Calculated properties

* Ga<sub>4</sub>Pt (Ccce): PBEsol (remark: doubtful) average DOS within approximately ±0.4 eV of the Fermi level 0.364 states/eV per atom
* TaMoN2 (P-3m1), neutral N vacancy, 36-atom cell: PBE average DOS within approximately ±0.4 eV of the Fermi level 0.394 states/eV per atom
* Si4C (I-4m2): optB88-vdW average DOS within approximately ±0.4 eV of the Fermi level 0.086 states/eV per atom
* HfTiCN (R-3m), neutral N<sub>C</sub>, 32-atom cell: PBEsol average DOS within approximately ±0.4 eV of the Fermi level 0.314 states/eV per atom
* tungsten mononitride (P6<sub>3</sub>mc), Sb<sub>W</sub>, 1 in 18: PBEsol average DOS within approximately ±0.4 eV of the Fermi level 0.528 states/eV per atom
* TaWN<sub>2</sub> (P-6m2), neutral V<sub>W</sub>, 36-atom cell: r²SCAN average DOS within approximately ±0.4 eV of the Fermi level 0.176 states/eV per atom
* Ti4CS (F222): PBE average DOS within approximately ±0.4 eV of the Fermi level 0.710 states/eV per atom
* In5AlN2Sb4 (Pm), neutral N vacancy (site 1 of 2), 24-atom cell: r²SCAN average DOS within approximately ±0.4 eV of the Fermi level 0.224 states/eV per atom
* NiCo<sub>2</sub>Ti<sub>3</sub>Si<sub>3</sub> (Amm2): SCAN average DOS within approximately ±0.4 eV of the Fermi level 0.645 states/eV per atom
* NbPbO<sub>3</sub> (Pm-3m), Ga<sub>Pb</sub>, 1 in 8: PBEsol average DOS within approximately ±0.4 eV of the Fermi level 0.352 states/eV per atom
* CsCl-type RuSi (Pm-3m), Ga substituting for Si, 1 in 16: r²SCAN average DOS within approximately ±0.4 eV of the Fermi level 0.127 states/eV per atom
* Ni<sub>2</sub>IrCoSi<sub>8</sub> (R-3m): LDA average DOS within approximately ±0.4 eV of the Fermi level 0.213 states/eV per atom
* PtSnSe<sub>4</sub> (P-3m1): PBE average DOS within approximately ±0.4 eV of the Fermi level 0.218 states/eV per atom
* CrSeTe (P3m1): LDA average DOS within approximately ±0.4 eV of the Fermi level 0.529 states/eV per atom, spin polarization near E<sub>F</sub> 56.17 %, maximum local spin moment 2.938 μB
* AlNbTiC (P-3m1), N<sub>C</sub> (next to 6 Nb), 25% N: SCAN average DOS within approximately ±0.4 eV of the Fermi level 0.342 states/eV per atom
* Ga<sub>5</sub>Ba (P6/mmm): r2SCAN+D3(BJ) (remark: doubtful) average DOS within approximately ±0.4 eV of the Fermi level 0.417 states/eV per atom